Simulation summary

r2SCAN meta-GGA gives Ca4AuIn3 in P4/mmm a width of hyperbolic range of 0.00 eV and a mean interband ε2 from 800 to 2500 nm of 22. r2SCAN meta-GGA gives Hf2ZrMn in P4/mmm a width of hyperbolic range of 0.00 eV and a mean interband ε2 from 800 to 2500 nm of 50. r2SCAN meta-GGA predicts that LaY2Pd2 in P4/mbm has a width of hyperbolic range of 0.00 eV and a mean interband ε2 from 800 to 2500 nm of 38. r2SCAN meta-GGA gives Sr2Pd3AuGa4 in P-4m2 a width of hyperbolic range of 0.00 eV and a mean interband ε2 from 800 to 2500 nm of 44.